Computed values

asymmetric Σ75 boundary between bcc W grains with (3 -4 0) and (2 -11 10) boundary planes, misorientation 52.2°, with an interstitial C atom, stability rank 70 (of 135 sites, from the most stable down) by ML interatomic potential, 0.66 solute atoms per nm² of area / PBEsol (remark: not checked against measurements) / segregation energy from its most stable site in bulk W (negative if bound): -1.50 eV